According to PBEsol+D3, Hg2Ge2P3As (C2) has a calculated highest occupied to lowest unoccupied eigenvalue gap of 0.133 eV.
According to rev-vdW-DF2, the neutral Sn vacancy (V(Sn)) (next to 2 S and 4 Se) in SSe3Sn2 (Pmn2_1) (24-atom supercell) has a calculated highest occupied to lowest unoccupied eigenvalue gap of 0.031 eV.